Simulation summary

Compound & Symmetry & System & Theory & Remark & Result \\
\hline
InGaZnO4 (IGZO) & P2/m & In-site vacancy adjacent to substitutional Si on the Ga site, Ga and Zn ordered in rows, charge -1, spin 1/2, on the In site with 6 O at a mean 2.19 Å, about C1 symmetry, nucleus: Zn with 5 O at 1.96 to 2.18 Å, 2.02 Å from the atom with the most spin & PBEsol on HSE06 geometries & - & quadrupole coupling constant of ⁶⁷Zn 7.49 MHz; atomic spin population (Voronoi partitioning) 0.030 electrons \\
pristine Mo(110) & - & surface Mo atom (bonded to 10 Mo, and to C and O of the adsorbate; 0.1 Å above the adsorbate-free surface's top heavy atom; one of 3 alike) beside the adsorbed product of the step Co(C5H5)(CO)* → Co(C5H5)* + CO* (earlier: CoCp(CO)2 dissociates at its bond to CO), coverage 0.89 per nm² & RPBE ΔSCF on r2SCAN+rVV10 geometries & its lab check passed, but had no case like this; the product may have lower forms & Mo 3d5/2 binding energy (referenced to the Fermi level, calibrated to one measured line) 227.79 eV; ΔBE(Mo 3d5/2) vs. the substrate peak -0.10 eV \\